DFT results

At the transition-state theory on HSE06-D3(BJ)//r2SCAN+rVV10 with a ωB97M-V cluster correction level, the reaction SiH2Cl2(g) → SiH2Cl* + Cl* (dissociative adsorption) at the two atoms of one dimer (bare Si and bare Si) on otherwise H-covered Si(001)-2×1 (2.36 nm² cell) (remark: r2SCAN+rVV10 missed its lab check on barriers) shows a log10 of the rate constant of crossing the barrier in s⁻¹ (from the adsorbed state, 800 °C) of 11.4 and a log10 of the rate constant of crossing the barrier in s⁻¹ (from the adsorbed state, 1000 °C) of 11.4. At the HSE06 on r2SCAN geometries level, 4H-SiC:Bi (P63mc, 1.56% of Si sites, [Bi] = 7.6×10²⁰ cm⁻³) (neutral dopant in a periodic supercell, quasi-cubic site with 4 C neighbors, undoped r2SCAN lattice parameters, 3m site symmetry, without SOC) (remark: not checked against measurements; another form is close in energy, and other methods may prefer it) shows a calculated mean energy of the majority-spin impurity band in the gap (above the valence band edge) of 2.80 eV, a calculated bottom of the majority-spin impurity band in the gap (above the valence band edge) of 2.36 eV, a calculated top of the majority-spin impurity band in the gap (above the valence band edge) of 2.87 eV, a filling of the majority-spin impurity band in the gap of 99 %, a share on Bi of the majority-spin impurity band in the gap of 32 % and a share on Bi's neighbors of the majority-spin impurity band in the gap of 38 %. According to r2SCAN+rVV10, a surface Cu atom (bonded to 9 Cu, and to 2 C of the adsorbate; level with the adsorbate-free surface's top heavy atom) beside intact adsorbed hexafluorobutadiene on bare Cu(111) slab (coverage 1.14 × 10¹⁴ cm⁻²) has a shortest bond length Cu-Cu of 2.47 Å, a longest bond length Cu-Cu of 2.57 Å, a shortest bond length Cu-C (to the adsorbate) of 2.42 Å and a longest bond length Cu-C (to the adsorbate) of 2.44 Å. At the a collision-limit estimate on ωB97M(2)//PBE0-D3(BJ) level, the gas-phase reaction [GaCl2(NH2)]2 → 2 GaCl2(NH2) (remark: not checked against measurements) shows a log10 of an upper bound on the high-pressure rate constant in s⁻¹ (200 °C) of -4.5, a log10 of an upper bound on the high-pressure rate constant in s⁻¹ (300 °C) of 0.0 and a log10 of an upper bound on the high-pressure rate constant in s⁻¹ (400 °C) of 3.2. At the harmonic transition-state theory on RPBE//rev-vdW-DF2 level, the conversion of surface-bound CoCl₂ and BH₂ into surface-bound CoCl and BH₂Cl on Co(0001) (remark: the saddle is only one stage's, and another may be higher; DFT didn't follow the whole path) shows a log10 of the forward rate constant in s⁻¹ (200 °C, per site at unit coverages) of 6.5, a log10 of the forward rate constant in s⁻¹ (300 °C, per site at unit coverages) of 7.5, a log10 of the forward rate constant in s⁻¹ (400 °C, per site at unit coverages) of 8.2 and a log10 of the backward rate constant in s⁻¹ (300 °C, per site at unit coverages) of 8.4. According to harmonic transition-state theory on RPBE//rev-vdW-DF2, the reaction Al(CH3)2(Cp)* → Al(CH3)2* + (Cp)* on Al/Sc-terminated Al3Sc(111) has a log10 of the forward rate constant in s⁻¹ (200 °C) of 11.1, a log10 of the forward rate constant in s⁻¹ (300 °C) of 11.4, a log10 of the forward rate constant in s⁻¹ (400 °C) of 11.6, a log10 of the backward rate constant in s⁻¹ (300 °C, per site at unit coverages) of 2.0 and a log10 of the reaction probability per collision from the gas (300 °C) of -7.5. At the PBEsol ΔSCF on HSE06 geometries level, an O atom (bonded to 2 Si at 1.62 to 1.63 Å with an angle of 145°; 3.5 Å from the defect's centre; 3.8 Å into the amorphous SiO2 from the interface at the Si face (0001) of 4H-SiC) at a Si dangling bond (backed by three O) (charge -1; 4.7 Å into the amorphous SiO2 from the interface at the Si face (0001) of 4H-SiC) in a stack of SiO2 on the polar faces of 4H-SiC (remark: atoms' shifts narrowly missed their lab check; one small model of the interface) shows a core-level O 1s binding-energy shift (relative to the same atom without the defect) of -0.91 eV, an initial-state part of the O 1s shift (relative to the same atom without the defect) of -0.88 eV and a final-state (screening) part of the O 1s shift (relative to the same atom without the defect) of -0.03 eV. At the LAK level, ScPdGe (space group P-62m, #189) (r2SCAN lattice parameters and atomic positions) shows a ballistic conductance per area (across the (0001) plane) of 0.601 ×10¹⁵ S/m², a ballistic conductance per area (across the (10-10) plane) of 0.420 ×10¹⁵ S/m², a ballistic conductance per area (across the (11-20) plane) of 0.422 ×10¹⁵ S/m² and a ballistic conductance per area (across the (10-11) plane) of 0.595 ×10¹⁵ S/m². According to DFT (r2SCAN), a Si dangling bond (backed by three O) with added F near the interface of SiO2 on Si(001) (model 4) (3.3 Å from interface 1 on the amorphous SiO₂ side) (remark: one site in one model; its depth differs with its charge; the site was built around H, so may be tight; a lower structure may be missing; not checked against measurements) has a binding energy (positive if bound) relative to a free F atom (Fermi level at the VBM of Si) of 6.58 eV and a binding energy (positive if bound) relative to a free F atom (Fermi level at mid-gap of Si) of 6.96 eV. At the HSE06 + Boltzmann transport with a constant mean free path level, Sr₂Pt₂Cd (space group Immm, #71) (crystal structure from r²SCAN, cell edges a, b, c in order of increasing length) (remark: the same calculation in r2SCAN missed its lab check; a component's sign depends on the scattering that is assumed) shows an ordinary weak-field Hall coefficient at 295 K (negative if electron-like) (field along a) of -0.210 ×10⁻¹⁰ m³/C, an ordinary weak-field Hall coefficient at 295 K (negative if electron-like) (field along b) of -1.33 ×10⁻¹⁰ m³/C, an ordinary weak-field Hall coefficient at 295 K (negative if electron-like) (field along c) of -0.742 ×10⁻¹⁰ m³/C and an ordinary weak-field Hall coefficient at 295 K (negative if electron-like) (averaged over directions) of -0.761 ×10⁻¹⁰ m³/C. According to DFT-PBEsol, Al/F co-substituted rutile TiO₂ (1 Ti-site Al and 1 O-site F per 8 f.u.) (energetically preferred among the configurations studied, no residual stress, space group No. 8 (Cm), a ≤ b (ideal rutile host axes), monodomain at 0 K with strain held fixed) (remark: the same calculation in r2SCAN+rVV10 missed its lab check; the cell is polar, so this may be a frozen ferroelectric's response; undoped rutile TiO2 comes out much too soft) has a lowest principal static permittivity of 81.2, a middle principal static permittivity of 83.5 and a highest principal static permittivity of 172. According to rev-vdW-DF2 on r2SCAN+rVV10 geometries, lone iridium adatom on suspended monolayer 1H-WSe₂ with a tungsten monovacancy (remark: not checked against measurements; a trap on the path costs more to leave; from below, a trap on the path costs more to leave; leaving the opening costs more) has a barrier to pass through the sheet from where it lands (from above) of 0.11 eV and a barrier to pass through the sheet from where it lands (from below) of 0.11 eV. At the r2SCAN + one-dimensional multiphonon theory with HSE06 coupling level, Cr at the Ga position (CrGa) in β-gallium oxide (space group C2/m, #12) (Ga site with 6 O ligands, mean bond length 2.00 Å, net spin moment 2 μB when the charge is +1 and 3 μB when it is 0) (remark: other routes probably dominate; such values missed their lab check badly, and real capture can be far faster) shows a direct multiphonon capture cross-section at 300 K (electron capture at charge +1) of 1.1e-23 cm². According to DFT (r2SCAN), O_i in a-In-Ga-Zn-O (In:Ga:Zn = 3:1:1) (site with a peroxide local minimum at q = 0, O–cation distances 2.11 Å (In) and 2.11 Å (In) at one end, 2.06 Å (Zn) and 2.15 Å (In) at the other, EF = E_VBM + Eg, w.r.t. ½O₂) (remark: a learned potential made the glass; not checked against measurements, and a related check on crystals missed; one site in one model) has a formation energy (charge 0) of 0.65 eV and a formation energy (charge -2) of -0.76 eV. At the PBE0-D3(BJ)/SMD//B3LYP-D4 level, the reaction of the HF₂⁻ anion with SiH(GeH₃)(SiH₃)–GeH₃ (model compound for SiGe) that cleaves the Si–Ge linkage in water (3 additional explicit H₂O, etchant at 1 mol L⁻¹, associative reaction path) (remark: this method missed its lab check; the change with temperature is unreliable; ωB97M-V's barriers for Ge and SiGe are far above those from measured etch rates) shows a log10 of the Eyring rate per bond in s⁻¹ (80 °C, 1 mol/L of etchant) of -4.4. At the r2SCAN+rVV10 level, RP-phase Ba₂TiO₄ (I4/mmm film in (001) orientation, strained -2% along both in-plane directions) (remark: not checked against measurements) shows a share of O in the valence band edge of 0.94, a share of Ba in the valence band edge of 0.06 and a share of Ti in the conduction band edge of 0.97. At the hybrid DFT (HSE06) level, O vacancy with added N near the amorphous Al₂O₃/amorphous InGaZnO₄ interface (5.1 Å from interface 2 on the amorphous Al₂O₃ side) (remark: one site in one model) shows a net spin moment (charge state +2) of 1 μB, a length of the N atom's shortest bond, to O (charge state +2) of 1.361 Å, an intrinsic atomic orbital (IAO) charge of the N atom (charge state +2) of -0.34 e and a largest Hirshfeld spin of one atom, on N (charge state +2) of 0.61 μB. According to r2SCAN+rVV10, the reaction O-H* + HfCl4 → O-HfCl3* + HCl on β-Si3N4(0001) with 6.0 OH and 6.0 NH per nm² (1.50 nm² cell) (remark: not checked against measurements; the slab has a lower form) has a reaction energy (from the separated reactants to the adsorbed products) of -0.14 eV, a reaction energy (from the separated reactants to the separated products) of 0.27 eV, a reaction energy (from the separated reactants to the separated products, with the surface annealed) of -0.07 eV and a desorption energy of the gaseous product of 0.41 eV. At the r2SCAN on r2SCAN+rVV10 geometries level, the reaction Si-O + H2O → Si-OH + H-O of one molecule with one Si-O bond in Si₄O₅N₂ (amorphous) (at one Si–O–Si linkage of 94°, 1.64 Å breaking bond selected for a low-energy saddle point, target Si bonded to 3 O and 1 N, leaving O to 2 Si) (remark: barely checked against measurements; a learned potential made the glass; probably about 0.2 eV too low, to judge by coupled cluster on molecules) shows a transition-state energy (relative to the free gas and the empty glass) of 0.40 eV and an activation barrier (from the molecule's lowest state beside the bond) of 0.79 eV. According to r2SCAN+rVV10, dicarbonyl(cyclopentadienyl)(ethyl)ruthenium adsorbed on a full inhibitor layer of (dimethylamino)trimethylsilane (bound by SiMe3(NMe2) + H* → SiC3H9* + C2H7N; 2.8 per nm²) on amorphous SiO₂ with 4.1 OH per 100 Å² of surface (surface cell area 1.45 nm²) (remark: not checked against measurements; one patch of a glass that a learned potential made; the slab has a lower form) has a molecular adsorption energy (negative if bound) of -0.60 eV. According to DFT (r2SCAN), Hf substituting for Al and paired with an Al self-interstitial in Al₃Hf (space group I4/mmm, #139) (lowest-energy configuration found, D0_22 structure) has a relaxation volume (108-site supercell) of 24.6 Å³. According to optB86b-vdW, a 5-layer stack of WSe2 in AbA BcB CbC BaB AbA stacking (site letters run upward through the stack, cations lowercase and anions uppercase) (remark: not checked against measurements) has a lattice constant (fixed at the lone layer's) of 3.297 Å, an interlayer binding energy (per interface) of 25.13 meV/Å², an electrostatic potential step (vacuum above minus below) of -101.6 mV and an out-of-plane 2D polarization (positive upward) of -0.900 pC/m. At the DFT (r2SCAN) level, an O atom (bonded to 2 In, 1 Ga and 1 Zn at 1.91 to 2.53 Å) in amorphous mixed oxide of indium, gallium and zinc in the atomic proportions 2:1:1 (quenched structure 1, no defects) (remark: such values missed their lab check; a learned potential made the glass) shows a quadrupole coupling C_Q of ¹⁷O of 4.44 MHz and a field-gradient asymmetry η of 0.22. According to DFT (r2SCAN), Ti-for-Si substitution at the Si-terminated CoSi₂(111)/Ta-terminated TaN(0001) (WC-type) CSL interface (1 solute per 0.86 nm², 7:12 surface unit cell match, twist angle 10.9°, TaN strain -2.2% and -2.2%) (remark: not checked against measurements; an idealized interface, with no sites tried inside the TaN; the conductor would break within itself first) has a free-surface segregation energy from a substitutional site in bulk CoSi2 (negative if bound) (solute on the CoSi2 fracture surface) of -0.28 eV. According to RPBE//rev-vdW-DF2, the dissociation of RhCl(CO)₂* into RhCl(CO)* and CO* on the Rh(111) surface precovered with CO at 7.9 nm⁻² (supercell area of 1.01 nm²) (remark: any barrier to entering the layer is left out) has an energy of the transition state relative to the gas-phase reactant of 0.45 eV. At the rev-vdW-DF2 level, titanium atom replacing platinum in a free-standing 1T-PtSe₂ monolayer (remark: such values missed their lab check) shows a transition level above valence band (+1/0) of -0.17 eV, a transition level below conduction band (+1/0) of 1.48 eV, a transition level relative to the vacuum level (+1/0) of -6.03 eV, a transition level above valence band (0/-1) of 1.55 eV, a transition level below conduction band (0/-1) of -0.24 eV and a transition level relative to the vacuum level (0/-1) of -4.32 eV. According to rev-vdW-DF2, the reaction Ni(EtCp)* → Ni* + (EtCp)* on Ni/Si-terminated NiSi(111) (remark: this method puts whole depositions too far uphill) has a reaction energy (each species adsorbed separately) of -0.30 eV. At the rev-vdW-DF2 level, F-precovered Mo(110) (10.7 F per nm²) with adsorbed CH₃CH₂O (supercell area of 1.12 nm²) (remark: the layer has a lower arrangement that the search missed) shows a shortest bond from adsorbate O to surface Mo of 2.10 Å, a C-H bond length within the adsorbate of 1.10 Å, a C-C bond length within the adsorbate of 1.51 Å and a C-O bond length within the adsorbate of 1.48 Å. According to harmonic transition-state theory on RPBE//rev-vdW-DF2, the reaction Ir(MeCp)(chd)* + O* → Ir(cyclo[C(CH2)CHCHCHCH])(chd)* + OH* on Ir(111) precovered with 5.0 O per nm² (1.61 nm² cell, chd: 1,3-cyclohexadiene) (remark: may be too fast, as any rise to the separated fragments isn't counted) has a log10 of the forward rate constant in s⁻¹ (200 °C, per site at unit coverages) of -2.1, a log10 of the forward rate constant in s⁻¹ (300 °C, per site at unit coverages) of 0.4 and a log10 of the forward rate constant in s⁻¹ (400 °C, per site at unit coverages) of 2.2. At the detailed balance with unit sticking on rev-vdW-DF2 level, surface-bound AlHI₂ on aluminum-terminated RuAl(100) (remark: this method missed its lab check on binding energies) shows a log10 of the desorption rate constant in s⁻¹ (200 °C) of -11.1, a log10 of the desorption rate constant in s⁻¹ (300 °C) of -6.1 and a log10 of the desorption rate constant in s⁻¹ (400 °C) of -2.6. At the r2SCAN+rVV10 level, the polar Pca2₁ phase of HfO₂ with 3.12 cat.% Al and 3.12 cat.% Ta (σ = 0, single SQS configuration, Hf₃₀AlTaO₆₄) shows an effective coordination number of Al of 5.5, a mean bond length of Al of 1.968 Å, an effective coordination number of Hf of 6.7, a mean bond length of Hf of 2.128 Å, an effective coordination number of Ta of 6.6 and a mean bond length of Ta of 2.043 Å. At the PBE0-D3(BJ)/SMD//B3LYP-D4 with 12 explicit outer waters level, the equilibrium C₄H₆NO₄⁻(aq) ⇌ C₄H₅NO₄²⁻(aq) + H⁺(aq) (ligand, in any protonation state: iminodiacetate) (remark: the method's mean absolute error on like measurements is 1.6 log units; a structure keeps a stray imaginary mode) shows a pKa at 25 °C of 7.4.